Computed values

AgCuO (Cmcm) (+3% biaxial strain in the (100) plane) was studied in PBEsol, where its hole eff. mass (directional harmonic avg.) equals 0.864 m0, its E_strain equals 5.341 meV atom⁻¹ and its average of the two in-plane principal stresses (tension taken as positive) equals 2.136 GPa.
PdCoGe (P-62m) (with the lattice vectors of IrPdGe) was studied in PBE, where its average nearest-neighbour interatomic distance equals 2.526 angstrom and its Co-site bond length averaged over the 4 nearest neighbours equals 2.490 angstrom.